First-principles data

DFT (PBE) predicts that CdMgZn2Se2Te2 (Cmm2) has an electron effective mass of 0.10 m_e.
PBE+D3(BJ) gives a sheet of 4H-tin disulfide (1L) an electron effective mass of 0.38 m_e.
DFT (PBE) predicts that LiBaB3S6 (Cc) has an electron effective mass of 1.57 m_e.
PBE+D3(BJ) predicts that monoclinic TiBr3Cl (P2) (remark: doubtful) has an electron effective mass of 2.57 m_e.
DFT (PBE) gives a sheet of rhombohedral HfZr2Se6 (R-3) (1L) an electron effective mass of 0.36 m_e.
LAK gives rhombohedral LaY3Zr4O14 (R-3m) an electron effective mass of 0.81 m_e.
MS2 gives monoclinic AgPS3 (C2/m) an electron effective mass of 1.69 m_e.
DFT (PBEsol) predicts that monoclinic In2AlGaO6 (Cm) has an electron effective mass of 0.25 m_e.